First-principles data

Task: estimate the transition-state theory on r2SCAN+rVV10 result for an isolated V adatom on Rh(100) (remark: this method missed its lab check on barriers; the program warned about an electronic state).
Answer: single-path hopping rate in the most favourable direction at 25 °C 0.0040 s⁻¹, single-path hopping rate in the most favourable direction at 100 °C 4.3 s⁻¹, single-path hopping rate in the most favourable direction at 250 °C 12000 s⁻¹ and single-path hopping rate in the most favourable direction at 400 °C 990000 s⁻¹

Q: What does PBEsol give for the band of the symmetric N-H stretch of hydrogen-bonded NH2 bonded to Si (mixed with the N-H stretch of weakly hydrogen-bonded NH bonded to two Si; one mode per cell) at the reacting site after the step N-H* + N-Hf(NH2)3* → (N)2Hf(NH2)2* + NH3 (earlier: HfCl4 binds at N-H and loses Cl as HCl, then NH3 replaces the grafted group's Cl with NH2, releasing HCl (three times)) on β-Si3N4(0001) with 6.0 NH2/nm² and 6.0 NH/nm² (simulation cell of 1.5 nm²) (remark: not checked against measurements; the product may have lower forms; rough, from few k-points)?
A: The IR intensity per cell summed over both in-plane directions is 320 km/mol.

Task: estimate the r2SCAN result for Cu-for-Al substitution at the Al3Sc(111)‖3C-SiC(111) (Si-terminated) coincidence interface (area per solute 1.16 nm², supercell with 4:13 surface cells, rotation angle 13.9°, in-plane strains in SiC of 4.1% and 4.1%) (remark: this method missed its lab check; an idealized interface, with no sites tried inside the SiC; the conductor would break within itself first).
Answer: free-surface minus interface segregation energy per solute atom (Rice-Wang, negative = embrittling), with the solute on the Al3Sc fracture surface 0.50 eV and shift in the work of separation per unit interface area due to segregation, for cleavage leaving the solute on Al3Sc 0.07 J m-2

Q: What does PBEsol on r2SCAN geometries give for vacancy-mediated Y diffusion in titanium monocarbide [Fm-3m, cubic] (replacing titanium, with a titanium-site vacancy as its partner) (remark: not checked against measurements)?
A: The vacancy–solute binding energy, positive for attraction is 1.05 eV.

Task: estimate the HSE06 (partly with r2SCAN force constants) + T-matrix and Boltzmann transport result for an As(Se) center in cubic zinc(II) selenide (q = -1, defect density 1×10²⁰ cm⁻³, without phonon-carrier scattering) (remark: the same calculation in r2SCAN missed its lab check on dopants that give free carriers; the defect's scattering is probably a little low; the change in the bonds probably reaches beyond the atoms calculated).
Answer: lattice thermal conductivity at 300 K with a boundary scattering length of 20 nm 3.95 W/mK, lattice thermal conductivity at 300 K with a boundary scattering length of 100 nm 7.86 W/mK and lattice thermal conductivity at 300 K with a boundary scattering length of 1000 nm 13.0 W/mK

Task: estimate the HSE06 on r2SCAN+rVV10 geometries result for Na+In co-substituted rocksalt ZnO (cation-site fractions: 16.7% Na, 16.7% In) (relaxed lattice parameters and positions (zero stress), one Zn32Na8In8O48 SQS, no configurational averaging) (remark: the same calculation in r2SCAN+rVV10 missed its lab check).
Answer: ΔE relative to wurtzite 57.9 meV per formula unit

Task: estimate the r2SCAN result for the •Ga≡N3 defect near the HfO2/GaN(0001) interface (0.7 Å into the GaN from interface 1, the Ga face, (0001), of GaN against HfO2, total charge 0, reaction: Ga• + HF → Ga-F + H) (remark: one path at one site in one model; the released atom ends up bonded, not free; not checked against measurements).
Answer: forward activation energy 0.72 eV

Q: What does ωB97X-D3(BJ) give for the transition state of the gas-phase protolysis Pt(CH2CHCH2)2 + CH3C(O)OH → Pt(CH2CHCH2)(CH3C(O)O) + CH3CHCH2 (on the S = 0 spin surface)?
A: The modulus of the imaginary frequency ω‡ is 1281 cm⁻¹ and the sum of Hirshfeld charges on the atoms of the first reactant is 0.08 e.

Task: estimate the RPBE//r2SCAN+rVV10 result for the reaction Zn(C2H5)2(g) + H* → ZnC2H5* + C2H6(g) (exchange with a surface group; the molecule's C atom bonds to the surface group's H atom, and the rest of the molecule stays on the surface) at a surface N atom on hydrogen-terminated GaN(000-1) surface (fractional H surface coverage 0.75, slab supercell with 1.05 nm² surface area per side) (remark: not checked against measurements).
Answer: adsorption energy prior to reaction, negative for binding 0.06 eV, reaction energy from separated reactants to separated products -0.26 eV, E_rxn with the gaseous product still adsorbed, relative to the separated reactants -0.06 eV and desorption energy E_des (gaseous product) -0.20 eV

Q: What does HSE06 on r2SCAN geometries give for a Ga atom (bonded to 5 O; 2.99 Å from the defect) at interstitial H (charge -1; as a hydroxyl; nearest metals In at 2.6 Å, In at 2.6 Å, Ga at 2.7 Å, Ga at 2.8 Å and Ga at 3.0 Å) in In-Ga-Zn oxide (amorphous, 1:2:1 metal atomic ratio) (remark: such values missed their lab check; a learned potential made the glass; metals trap two of the electrons, and in HSE06 such forms are almost never as stable as charge +1; includes a lasting rearrangement of the glass)?
A: The ⁷¹Ga C_Q is 4.9 MHz.

Task: estimate the binary-encounter-Bethe (BEB) theory on G0W0 levels//ωB97X-D3(BJ) result for gaseous TiCpF3 (name: (cyclopentadienyl)trifluorotitanium) (remark: not checked against measurements).
Answer: peak value of the total electron ionisation cross-section Q_ion 17.5 Å² and E(σ_max) for electron-impact ionization 90 eV

Q: What does r2SCAN give for Ga on Zr's site next to Si on Zr's site in monoclinic ZrO2 [P21/c] (charge -1, C1 symmetry, local vibrational mode: the 3rd highest of 3) (remark: its lab check passed, but had no case like this; may lie within the host's longitudinal optical band)?
A: The harmonic frequency ω is 849 cm⁻¹ and the harmonic LVM frequency ω with ³⁰Si instead of ²⁸Si as the defect Si atom is 841 cm⁻¹.

Task: estimate the optB88-vdW//rev-vdW-DF2 result for HCHO* → HCO* + H* on Ru(0001) precovered with 2.9 tmm nm⁻² (1.02 nm² cell, tmm: trimethylenemethane) (remark: the same calculation in rev-vdW-DF2 missed its lab check on clean surfaces' barriers; an adsorbed state may be short-lived).
Answer: reverse Ea relative to isolated adsorbed products 0.43 eV

Q: What does PBE0-D3(BJ) on r2SCAN+rVV10 geometries give for the reaction Si-O + NH3 → Si-NH2 + H-O of one molecule with one Si-O bond in HfSiO4 glass (local environment of one typical 1.59 Å bond: 4 O around the attacked Si, 1 Si and 1 Hf around the departing O, with a 157° bond angle at the latter) (remark: the same calculation in r2SCAN+rVV10 missed its lab check on reaction energies; a learned potential made the glass; other bonds change too; the search is unsure in glasses with a metal; the attacked bond doesn't fully break)?
A: The reaction energy relative to the gas-phase molecule and the pristine glass (negative = exothermic) is 0.48 eV.

Q: What does harmonic transition-state theory on RPBE//rev-vdW-DF2 give for the elementary step AlI3* → AlI2* + I* on IrAl(110) (Al/Ir termination) precovered with 4.9 I nm⁻² (A = 1.02 nm²) (remark: any barrier to entering the layer is left out; may be too fast, as any rise to the separated fragments isn't counted)?
A: The log10 of the reactive sticking probability at 300 °C, assuming no blocking by the layer is -19.7.

Q: What does transition-state theory on HSE06-D3(BJ)//r2SCAN+rVV10 give for the reaction O-WF5* + MeNH2 → O-WF4(NHMe)* + HF (co-reactant's ligand exchange; following O-H* + WF6 → O-WF5* + HF; the grafted W is bonded to one O of the surface) on α-cristobalite SiO2(101) slab with 4.9 single Si–OH groups per square nanometer of surface (simulation cell of area 1.63 nm²) (remark: r2SCAN+rVV10 missed its lab check on barriers; a higher saddle may lie on the way)?
A: The base-10 log of the elementary-step rate constant, in s⁻¹, from the adsorbed initial state at 300 °C is 6.8 and the base-10 log of the elementary-step rate constant, in s⁻¹, from the adsorbed initial state at 400 °C is 7.9.

Task: estimate the LAK on r2SCAN geometries result for an O atom (bonded to 2 Ga and 1 Zn at 1.84 to 2.00 Å) in amorphous Ga-Zn oxide (Ga:Zn = 2:1) (defect-free, quenched sample 6) (remark: such values missed their lab check; a learned potential made the glass).
Answer: NQCC C_Q for ¹⁷O 4.62 MHz

Q: What does G0W0@ωB97X-D3(BJ)//ωB97X-D3(BJ) give for gaseous Ir(EtCp) (name: (ethylcyclopentadienyl)iridium) (remark: not checked against measurements)?
A: The IE of occupied level 19, numbered from the top with degenerate levels merged is 15.4 eV, the IE of occupied level 20, numbered from the top with degenerate levels merged is 16.8 eV, the IE of occupied level 21, numbered from the top with degenerate levels merged is 17.8 eV, the IE of occupied level 22, numbered from the top with degenerate levels merged is 18.0 eV, the IE of occupied level 23, numbered from the top with degenerate levels merged is 20.4 eV and the IE of occupied level 24, numbered from the top with degenerate levels merged is 22.5 eV.

Q: What does harmonic transition-state theory on optB88-vdW//rev-vdW-DF2 give for the reaction Ir(MeCp)(chd)* → Ir(MeCp)* + chd* on Ir(111) precovered with 5.6 NH per nm² (1.61 nm² cell, chd: 1,3-cyclohexadiene) (remark: the same calculation in rev-vdW-DF2 missed its lab check on clean surfaces' barriers; the layer has a lower arrangement that the search missed; the search may have missed a lower arrangement of the layer; a lower path, on which other bonds change too, may exist; DFT didn't follow the whole path; may be too fast, as any rise to the separated fragments isn't counted)?
A: The base-10 logarithm of the forward reaction rate constant in s⁻¹ at 200 °C is -4.9, the base-10 logarithm of the forward reaction rate constant in s⁻¹ at 300 °C is -1.6, the base-10 logarithm of the forward reaction rate constant in s⁻¹ at 400 °C is 0.7 and the log10 of the reactive sticking probability at 300 °C, assuming no blocking by the layer is -9.4.

Task: estimate the PBEsol on HSE06 geometries result for an Al(Hf)-Zr(Hf) pair in monoclinic hafnium dioxide (charge 0, spin 1/2, about C1 symmetry, nucleus: O with 3 Hf at 2.04 to 2.17 Å, 2.74 Å from the atom with the most spin) (remark: a lower, rearranged state exists).
Answer: ¹⁷O A_iso -6.42 MHz, anisotropic ¹⁷O hyperfine coupling constant b (A∥ = a + 2b) -10.7 MHz, ¹⁷O quadrupole coupling constant 1.01 MHz and net unpaired spin inside the atomic Voronoi polyhedron 0.067 electrons

Task: estimate the harmonic transition-state theory on r2SCAN+rVV10//rev-vdW-DF2 result for the dissociation of adsorbed H2O into adsorbed OH and H on AlCl-precovered Al/Rh-terminated RhAl(110) (3.0 AlCl/nm²) (A = 1.01 nm²) (remark: the same calculation in rev-vdW-DF2 missed its lab check on clean surfaces' barriers; the search may have missed a lower arrangement of the layer; any barrier to entering the layer is left out).
Answer: log10 of the reactive sticking probability at 300 °C, assuming no blocking by the layer -0.9

Task: estimate the r2SCAN+rVV10 result for the reaction S(g) → S(surface) on S adsorbed on clean Mo(211), coverage 2.1 nm⁻² (cell area 0.97 nm²) (remark: this method missed its lab check; r2SCAN+rVV10's magnetism here may be an artefact).
Answer: coverage-averaged reaction energy, 0 → this coverage -6.23 eV

Task: estimate the rev-vdW-DF2 on r2SCAN+rVV10 geometries result for the reaction Si-N + HBr → Si-Br + H-N of one molecule with one Si-N bond in Si4O5N2 glass (for a single 1.75 Å bond selected for its low transition-state energy, attacked Si coordinated by 2 O and 2 N, leaving N by 3 Si at 115° and 129° to that bond) (remark: not checked against measurements; a learned potential made the glass).
Answer: energy of the unreacted molecule adjacent to the bond vs. the isolated molecule and guest-free glass -0.39 eV

Task: estimate the r2SCAN+rVV10 result for an adsorbed Mg 6-mer on clean rutile-type TiO2(110) (most stable isomer not lying flat on the surface) (remark: depends on the slab's thickness).
Answer: minimum intra-cluster Mg-Mg bond length 2.78 Å, nearest-neighbour distance to surface O 1.92 Å, Σm_Hirshfeld over the cluster atoms (spin only) 0.0 μ_B and adhesion energy of the cluster to the support, without cluster relaxation energy (positive = attractive) 10.84 eV

Q: What does rev-vdW-DF2 on r2SCAN+rVV10 geometries give for the reaction Si-O + H2S → Si-SH + H-O of one molecule with one Si-O bond in borophosphosilicate glass with a 3:2:14 molar ratio of boron to phosphorus to silicon (model composition Si28B6P4O75) (one bond selected for low ETS, r = 1.62 Å, CN(attacked Si) = 4 O, CN(leaving O) = 2 Si, θ(Si–O–Si) = 144°) (remark: barely checked against measurements; the glass is a bond-switching model; probably about 0.2 eV too low, to judge by coupled cluster on molecules)?
A: The ETS (vs. free gas + empty glass) is 1.03 eV and the E_act with respect to the molecule's most favorable state next to the bond is 1.31 eV.

Q: What does r2SCAN with semicore states give for an In atom (bonded to 6 O at 2.13 to 2.35 Å) in amorphous indium gallium oxide with an atomic In:Ga ratio of 3:1 (undefected host, quenched structure no. 8) (remark: such values missed their lab check, which had only other elements; a learned potential made the glass)?
A: The ¹¹⁵In quadrupolar coupling constant C_Q is 152 MHz.

Q: What does LDA on r2SCAN+rVV10 geometries give for a ferroelectric Pca2_1 Hf0.5Zr0.5O2(001) film sandwiched between Mo(110) electrodes under short-circuit conditions (8 cation planes thick, ordered alloy, bcc Mo strained to fit the film, abrupt single-domain model, polarization counted from cubic fluorite, with Ta in place of all the outermost cations and 1/2 O added for each outermost cation at its top interface, polarized toward the top interface) (remark: the same calculation in HSE06 missed its lab check)?
A: The Schottky barrier for electrons ΦBn (P toward the contact) is 1.11 eV.

Q: What does r2SCAN give for an O atom (bonded to 3 In and 1 Zn; to 2 In and 2 Zn without the defect; 3.05 Å from the defect) at an O vacancy holding one H (charge -1; as H on metal; the missing O was bonded to 4 Zn; nearest metals Zn at 1.6 Å, Zn at 1.6 Å, Zn at 1.8 Å, Zn at 2.1 Å and Zn at 3.3 Å) in amorphous indium zinc oxide with an atomic In:Zn ratio of 1:2 (remark: not checked against measurements; a learned potential made the glass; it may ionize in a larger cell; metals trap two of the electrons, and in HSE06 such forms are almost never as stable as charge +1; without the cell's charged background, about 0.2 eV higher per unit of positive charge; with the core hole its sign may differ)?
A: The initial-state O 1s core-level binding energy shift relative to the O average in the defect-free film is -0.16 eV and the initial-state O 1s core-level shift (CLS) from the same atom's binding energy in the pristine structure is -0.20 eV.

Task: estimate the PBEsol at r2SCAN's lattice result for a Be(Si)-F(i) pair in 4H-carborundum (4H polytype, charge state 0, point group Cs).
Answer: d(F–C) at the defect 1.485 Å and d(Be–F) at the defect 1.535 Å

Q: What does HSE06 on r2SCAN geometries give for an extra Ag atom in amorphous TiO2 (charge +1, Fermi level at mid-gap, mean over cells' lowest sites) (remark: not checked against measurements; a learned potential made the glass)?
A: The solution energy with a gas-phase Ag atom as reference is -2.57 eV.

Task: estimate the optB88-vdW on rev-vdW-DF2 geometries result for an ordered monolayer of the thiol C18H38S (R-SH → RS* + ½ H2, R = octadecyl) on adsorbate-free Cu(110) surface (molecular coverage 3.72 nm⁻², 1 per periodic cell) (remark: not checked against measurements; noisy by about 0.05 eV).
Answer: substrate workfunction (WF) before SAM deposition 4.76 eV

Q: What does rev-vdW-DF2 give for the reaction NiCp(NO)* → Ni(NO)* + (Cp)* on Al/Ni-terminated NiAl(110) precovered with 22.4 Ni per nm² (A = 0.94 nm²) (remark: this method missed its lab check on clean surfaces' barriers; the surface itself rearranges; the layer rearranges into a higher form than its reference, and a lower one may exist; an adsorbed state may be short-lived; only an estimate, as no saddle converged)?
A: The ETS − EIS, with the adsorbed reactant as initial state is 0.40 eV.